DFT results

r²SCAN+rVV10 run on CrO2(110) grown on AcH2(110) finished: interfacial work of separation = 2.95 J m-2, d_min (film–substrate) = 2.28 Å, contact potential = 4.33 eV
r²SCAN+rVV10 run on F-43m CdS(110) on Fm-3m Li2Se(110) finished: interfacial work of separation = 1.09 J m-2, d_min (film–substrate) = 2.44 Å, interface dipole potential step ΔV = 0.749 eV
r²SCAN+rVV10 run on NaCl(100) grown on Ca2PI(10-14) finished: interfacial work of separation = 0.302 J m-2, d_min (film–substrate) = 2.94 Å, interface dipole potential step ΔV = -0.667 eV
r²SCAN+rVV10 run on GaAs(110) grown on OsAs2(001), fit 2 finished: interfacial work of separation = 1.79 J m-2, d_min (film–substrate) = 2.46 Å, interface dipole potential step ΔV = -0.0621 eV
r²SCAN+rVV10 run on cubic La2O3(110) grown on CdTe(110) finished: interfacial work of separation = 0.424 J m-2, d_min (film–substrate) = 2.13 Å, interface dipole potential step ΔV = -1.12 eV
r²SCAN+rVV10 run on CuCl(110) grown on Sr3V2O8(01-12) finished: interfacial work of separation = 0.815 J m-2, d_min (film–substrate) = 1.82 Å, interface dipole potential step ΔV = 1.61 eV
r²SCAN+rVV10 run on F-43m ZnSe(110) on Fd-3m ZnAl2S4(110) finished: interfacial work of separation = 0.489 J m-2, d_min (film–substrate) = 2.32 Å, interface dipole potential step ΔV = 0.0828 eV
r²SCAN+rVV10 run on Pnma SrH2(100) on F-43m ZnS(110) finished: interfacial work of separation = 1.03 J m-2, d_min (film–substrate) = 1.62 Å, interface dipole potential step ΔV = -1.59 eV